Formula; Symmetry; System; Method; Result
AuNaS2; #12; -; HSE06; calculated band gap 0.8 eV
tetrachloroplumbane (PbCl4); #15; at 1.5 GPa; HSE06+D3(BJ); lowest optical phonon at the zone centre (negative if imaginary) 35.64 cm⁻¹